Simulation summary

Compound  Symmetry  Method  Remark  Energy of mixing from CaF2 and CaCl2 in the Pnma structure [meV/atom]
Ca₄ClF₇  Pm  r2SCAN  doubtful: the cell and its end members may not have kept one structure  68.60
Ca₄Cl₅F₃  Pm  r2SCAN+D3(BJ)-ATM  doubtful: it includes the strain energy of another functional's geometry  37.57